Computed values

- Pt (001)/TiO2 (101) (anatase type) interface: r2SCAN+rVV10 equilibrium interface separation deq 1.87 angstrom